Calculated properties

Compound & Symmetry & Functional & Result \\
\hline
alpha-O8P2Zn3 & - & r2SCAN & electron density of states mass 0.45 m_e; effective density of conduction states at 300 K 7.7e+18 per cm³; distance to the next conduction band 0.65 eV; hole mass 4.2 m_e; hole density of states mass 4.6 m_e; effective density of valence states at 300 K 2.5e+20 per cm³ \\
Ag2GeK2S4 & Fddd & r2SCAN & electron density of states mass 0.31 m_e; effective density of conduction states at 300 K 4.3e+18 per cm³; distance to the next conduction band 0.78 eV; hole mass 1.1 m_e; hole density of states mass 1.9 m_e; effective density of valence states at 300 K 6.7e+19 per cm³ \\
ordered Sr1.5Ca0.5TcN3 & P-3m1 & r2SCAN & electron density of states mass 2.1 m_e; effective density of conduction states at 300 K 7.8e+19 per cm³; distance to the next conduction band 0.63 eV; hole mass 2.7 m_e; hole density of states mass 3.2 m_e; effective density of valence states at 300 K 1.4e+20 per cm³ \\
C6GdN9 & Cmcm & r2SCAN & electron density of states mass 18 m_e; effective density of conduction states at 300 K 1.9e+21 per cm³; distance to the next conduction band of its spin 0.00 eV; distance to the conduction bottom of the other spin 0.20 eV; hole mass 6.8 m_e; hole density of states mass 6.2 m_e \\
BrFr2HO & P2_1/m & r2SCAN+rVV10 & electron density of states mass 0.32 m_e; effective density of conduction states at 300 K 4.5e+18 per cm³; distance to the next conduction band 1.07 eV; hole mass 4.4 m_e; hole density of states mass 9.4 m_e; effective density of valence states at 300 K 7.2e+20 per cm³ \\
C10H20O7 & P-1 & r2SCAN+rVV10 & electron density of states mass 1.6 m_e; effective density of conduction states at 300 K 5.1e+19 per cm³; distance to the next conduction band 0.21 eV; hole mass 4.2 m_e; hole density of states mass 8.8 m_e; effective density of valence states at 300 K 6.6e+20 per cm³ \\
Ag2BeS4Si & I-4 & r2SCAN & electron density of states mass 0.27 m_e; effective density of conduction states at 300 K 3.5e+18 per cm³; distance to the next conduction band 0.14 eV; hole mass 1.3 m_e; hole density of states mass 3.0 m_e; effective density of valence states at 300 K 1.3e+20 per cm³ \\
RbOsF8 & P4/nmm & r2SCAN & electron density of states mass 27 m_e; effective density of conduction states at 300 K 3.5e+21 per cm³; distance to the next conduction band of its spin 0.00 eV; hole density of states mass 28 m_e; effective density of valence states at 300 K 3.6e+21 per cm³; distance to the next valence band of its spin 0.00 eV \\
KS4Sc2Tl & P-6m2 & r2SCAN & electron density of states mass 2.1 m_e; effective density of conduction states at 300 K 7.5e+19 per cm³; distance to the next conduction band 0.01 eV; hole mass 0.82 m_e; hole density of states mass 1.8 m_e; effective density of valence states at 300 K 6.2e+19 per cm³ \\
C4H7N2O3PZn & P2_12_12_1 & r2SCAN+rVV10 & electron density of states mass 7.2 m_e; effective density of conduction states at 300 K 4.9e+20 per cm³; distance to the next conduction band 0.00 eV; hole mass 6.6 m_e; hole density of states mass 13 m_e; effective density of valence states at 300 K 1.2e+21 per cm³ \\
At2Ce2Ge & P-3m1 & r2SCAN+rVV10 & electron density of states mass 1.2 m_e; effective density of conduction states at 300 K 3.5e+19 per cm³; distance to the next conduction band of its spin 0.00 eV; hole density of states mass 31 m_e; effective density of valence states at 300 K 4.3e+21 per cm³; distance to the next valence band of its spin 0.00 eV \\
AlBO3 & Pnma & r2SCAN & electron density of states mass 1.7 m_e; effective density of conduction states at 300 K 5.7e+19 per cm³; distance to the next conduction band 0.00 eV; hole mass 5.8 m_e; hole density of states mass 11 m_e; effective density of valence states at 300 K 9.3e+20 per cm³ \\
C8H10Cl3PTi & P-1 & r2SCAN+rVV10 & electron density of states mass 16 m_e; effective density of conduction states at 300 K 1.6e+21 per cm³; distance to the next conduction band 0.00 eV; hole mass 3.6 m_e; hole density of states mass 5.6 m_e; effective density of valence states at 300 K 3.3e+20 per cm³ \\
C13H8N2O5 & P-1 & r2SCAN+rVV10 & electron density of states mass 8.0 m_e; effective density of conduction states at 300 K 5.7e+20 per cm³; distance to the next conduction band 0.01 eV; hole mass 24 m_e; hole density of states mass 13 m_e; effective density of valence states at 300 K 1.1e+21 per cm³ \\
Rb2Li3GaO4 & Ibam & r2SCAN & electron density of states mass 0.44 m_e; effective density of conduction states at 300 K 7.2e+18 per cm³; distance to the next conduction band 1.76 eV; hole mass 4.0 m_e; hole density of states mass 5.9 m_e; effective density of valence states at 300 K 3.6e+20 per cm³ \\
AlBa2InTe5 & Cmc2_1 & r2SCAN+rVV10 & electron density of states mass 2.1 m_e; effective density of conduction states at 300 K 7.8e+19 per cm³; distance to the next conduction band 0.06 eV; hole mass 1.2 m_e; hole density of states mass 1.9 m_e; effective density of valence states at 300 K 6.4e+19 per cm³ \\